First-principles data

compound & case & theory & remark & surface stress along the 3.20 Å cell edge (tensile positive) [N/m] & in-plane surface stress normal to the 3.20 Å lattice vector (positive = tensile) [N/m] & shear surface stress abs(f_12) (axis 1 along the 3.20 Å lattice vector) [N/m] \\
\hline
substrate-free SnO2 film (tetragonal rutile, P42/mnm) with (100) orientation and 6 layers of cations & pristine surface & r2SCAN+rVV10 & not checked against measurements & 4.79 & -0.21 & 0.00 \\